Calculated properties

| Formula | Symmetry | Method | Volume [Å³ per atom] |
|---|---|---|---|
| RaBiO2I | Cmcm | r2SCANh | 26.9 |